First-principles data

[DFT (r2SCAN)] copper (Fm-3m, No. 225), uniaxial strain ⊥ (110), zero transverse strain: length of the most stretched Cu–Cu bond at 0% tensile strain = 2.527 angstrom, length of the most stretched Cu–Cu bond at 1.2% tensile strain = 2.557 angstrom, length of the most stretched Cu–Cu bond at 3% tensile strain = 2.603 angstrom, length of the most stretched Cu–Cu bond at 6% tensile strain = 2.678 angstrom, length of the most stretched Cu–Cu bond at 9% tensile strain = 2.754 angstrom, length of the most stretched Cu–Cu bond at 12% tensile strain = 2.830 angstrom